tetragonal WCrFeO6 (P42nm), temperature: 300 by Boltzmann equation in the hybrid HSE06 (remark: without scattering by spins) => Tr(κ_ph)/3 at 300 K at the HSE06 level 7.96 W m⁻¹ K⁻¹, min. principal κ_L (300 K, BTE, HSE06) 7.48 W m⁻¹ K⁻¹, ratio of κ_L along the most conductive direction to that along the least conductive at 300 K (Boltzmann transport, HSE06) 1.10
Mn7F16 (C2/m) by r2SCAN+U (remark: the magnetic order is undecided) => maximum local magnetic moment 4.24 μB, spontaneous magnetization 0.19 T, energy advantage of parallel spin alignment over the best alternative arrangement -9 meV per magnetic atom
tetragonal Li4NH (I41/a) by an independent-particle absorption spectrum (r2SCAN, shifted to HSE06's gap) => calculated energy of the absorption threshold above the fundamental gap 0.41 eV, birefringence Δn at 589 nm 0.148, index of refraction at 589 nm 2.20
monoclinic ZnLiKO2 (C2/m) by r2SCAN's bands fitted to HSE06's (with spin-orbit coupling) => E_g of the adopted band structure in HSE06 with spin-orbit interaction 3.90 eV
CuPt-ordered GaAlAs2 (R3m) by HSE06+D3 => calculated minimum direct energy gap 1.93 eV, mass per unit volume 4.63 g/cc, ΔE vs. competing phases 4 meV atom⁻¹
PrNi2As2 (P4/nmm), (112) surface, no spin by DFT-r2SCAN => surface formation energy 1.02 J m-2
tetragonal HfAg2Cs2S4 (P42/mcm) by r2SCAN+rVV10 => calculated bandgap 2.49 eV
rhombohedral Sb4Te2S (R-3m) by vdW-DF-cx => V/N 29.4 Å^3/atom
tetragonal Si3C (P-4m2) by DFT-r2SCAN => net magnetic moment μ 0.00 Bohr magnetons per atom
orthorhombic GaV5C2 (Immm) by r2SCAN+rVV10 => calculated bandgap 0.00 eV
trigonal Al2WV3C2 (P3m1) by r2SCAN with the coupling to phonons => r2SCAN Sommerfeld coefficient 13.07 mJ/(mol K²)
monoclinic Sn2CuAs3 (Cc), (100) facet by DFT-r2SCAN => surface formation energy 0.65 J m-2